DFT results

Calculations on cation–anion codoped Pca2₁ ZrO2 (Gd on 3.12% of cation sites, F on 1.56% of anion sites) (stress-free, one quasi-random Zr31GdO63F cell, uniform polarization reversal with the polar and spacer layers swapping roles) with LDA (remark: not checked against measurements) yield a switching barrier of 45.0 meV per formula unit, an energy of the reversed state relative to the start, with the dopants left in place of 16.4 meV per formula unit and a spontaneous polarization (half the charge switched along c) of 54.8 μC/cm².
Calculations on orthorhombic Pca2₁ HfO2 ((111) film at +3% biaxial strain, lowest unconstrained path found for polarization reversal in 32 formula units) with r²SCAN (remark: not checked against measurements) yield a switching barrier of 30.3 meV per formula unit.
Calculations on polar orthorhombic Hf0.5Zr0.5O2 (space group 29) with a cation-site Ge fraction of 3.12% (stress-free, one quasi-random Zr16Hf15GeO64 cell, uniform polarization reversal with oxygen crossing the cation planes, through Pbcm) with r2SCAN+rVV10 (remark: not checked against measurements) yield a switching barrier of 150.2 meV per formula unit, an energy of the reversed state relative to the start, with the dopants left in place of 0.4 meV per formula unit and a spontaneous polarization (half the charge switched along c) of 71.5 μC/cm².
Calculations on polar orthorhombic (Pca21) HfO2 with Yb on 6.25% of the cation sites and compensating vacancies on 1.56% of the O sites (stress-free, one quasi-random Hf30Yb2O63 cell, lowest unconstrained path found for polarization reversal in 32 formula units) with r²SCAN (remark: not checked against measurements) yield a switching barrier of 57.4 meV per formula unit.
With GGA-PBEsol, we obtain for cation–anion codoped Pca2₁ Hf0.5Zr0.5O2 (Nb on 12.5% of cation sites, N on 6.25% of anion sites) (stress-free, one quasi-random Hf14Zr14Nb4O60N4 cell, uniform polarization reversal with oxygen crossing the cation planes, through Pbcm) (remark: not checked against measurements) a switching barrier of 132.1 meV per formula unit, an energy of the reversed state relative to the start, with the dopants left in place of 6.4 meV per formula unit and a spontaneous polarization (half the charge switched along c) of 66.3 μC/cm².
With GGA-PBEsol, we obtain for Zn-V co-doped wurtzite AlN with 4.17% Zn and 2.08% V on the cation sites (stress-free, one quasi-random Al45Zn2VN48 cell, lowest unconstrained path found for polarization reversal in 48 formula units) (remark: not checked against measurements) a switching barrier of 88.2 meV per formula unit.
Calculations on wurtzite AlN containing 16.7 at.% lutetium relative to total cations ((0001) film at +3% biaxial strain, one quasi-random Al40Lu8N48 cell, uniform polarization reversal through the layered hexagonal structure) with r²SCAN (remark: not checked against measurements) yield a switching barrier of 200.6 meV per formula unit, an energy of the reversed state relative to the start, with the dopants left in place of 1.3 meV per formula unit and a spontaneous polarization (half the charge switched along c) of 105.8 μC/cm².
With LDA, we obtain for polar o-ZrO2 with 6.25% of the cations replaced by Ga and 1.56% of the O sites left vacant as compensation (stress-free, one quasi-random Zr30Ga2O63 cell, uniform polarization reversal with oxygen crossing the cation planes, through Pbcm) (remark: not checked against measurements) a switching barrier of 122.0 meV per formula unit, an energy of the reversed state relative to the start, with the dopants left in place of 9.5 meV per formula unit and a spontaneous polarization (half the charge switched along c) of 71.3 μC/cm².
Calculations on Y,Gd-codoped polar orthorhombic (Pca2_1) HfO2 with Y on 3.12% and Gd on 3.12% of the cation sites and compensating vacancies on 1.56% of the O sites (stress-free, one quasi-random Hf30YGdO63 cell, uniform polarization reversal through the tetragonal structure) with HSE06 on r2SCAN+rVV10 geometries (remark: not checked against measurements; the tetragonal structure is distorted) yield a switching barrier of 63.6 meV per formula unit.
Calculations on Y,Nb-codoped polar orthorhombic HfO2 (Pca2₁) with 12.5% Y and 12.5% Nb on the cation sites (stress-free, one quasi-random Hf24Y4Nb4O64 cell, lowest unconstrained path found for polarization reversal in 32 formula units) with r²SCAN (remark: not checked against measurements) yield a switching barrier of 32.0 meV per formula unit.
Calculations on polar orthorhombic (Pca21) ZrO2 with Sr on 3.12% of the cation sites and compensating vacancies on 1.56% of the O sites (stress-free, one quasi-random Zr31SrO63 cell, uniform polarization reversal with oxygen crossing the cation planes, through Pbcm) with r2SCAN+rVV10 (remark: not checked against measurements) yield a switching barrier of 128.0 meV per formula unit, an energy of the reversed state relative to the start, with the dopants left in place of -0.1 meV per formula unit and a spontaneous polarization (half the charge switched along c) of 64.5 μC/cm².
Calculations on wurtzite GaN containing 16.7 at.% yttrium relative to total cations ((0001) film at 0% biaxial strain, one quasi-random Ga40Y8N48 cell, lowest unconstrained path found for polarization reversal in 48 formula units) with HSE06 on r2SCAN+rVV10 geometries (remark: not checked against measurements) yield a switching barrier of 87.5 meV per formula unit.